Calculated properties

Formula  Space group  System  Method  Result
4H-SiC  P63mc  vanadium (V, which isn't a vacancy) on Si's site next to interstitial H, 4H polytype, charge -1, spin 1/2, on the hexagonal site of Si, about Cs symmetry  r2SCAN on HSE06 geometries  total net spin on carbon atoms -0.04 electrons; total net spin on hydrogen atoms 0.03 electrons; total net spin on silicon atoms 0.08 electrons; total net spin on vanadium atoms 0.94 electrons
C  Fd-3m  Re on C's site, charge +1, spin 1, about Td symmetry  r2SCAN on HSE06 geometries  total net spin on carbon atoms 0.58 electrons; total net spin on rhenium atoms 1.42 electrons